First-principles data

DFT (PBEsol) gives B substituting for Ga in α-gallium(III) oxide [R-3c, rhombohedral] (q = +4, B displaced from the lattice site after relaxation) (remark: rough, as an atom is too loosely held to be harmonic) a B–O stretching force constant for the nearest O among the neighbors of B and of its initial site of 19.9 eV/Å², a B–O bond-stretching force constant k (2nd closest O among the neighbours of B and of its original site) of 12.7 eV/Å², a k_stretch(B–O) for the 3rd closest O to B among those adjacent to it or to its initial site of 11.4 eV/Å², a stretching constant k(B–O) for the 4th nearest O among atoms neighboring B or its starting site of 1.7 eV/Å², a stretching constant k(B–O) for the 5th nearest O among atoms neighboring B or its starting site of 2.0 eV/Å² and a B–Ga stretching force constant for the nearest Ga among the neighbors of B and of its initial site of 6.1 eV/Å².